First-principles data

Calculations on a free-standing (101) film of 8 cation layers cut from tetragonal (P42/nmc) HfO2 (indexed on a 3.6 × 3.6 × 5.2 Å cell, with 4 × (O replaced by 2 F) on each face per 45 Å² cell) with r2SCAN+rVV10 (remark: not checked against measurements; it may have no barrier to the lower form; only metastable) yield a total energy referenced to the monoclinic (P21/c) bulk crystal and isolated HF and H₂O at T = 0 K of -42.8 meV per cation, an E − E_min (E_min: lowest energy found for this film) of 49 meV per cation, an absolute vacuum-level difference between the two surfaces of 0.04 eV and an ionization potential change ΔI compared with the bare slab (bulk valence band top to vacuum level, both faces averaged) of 2.34 eV.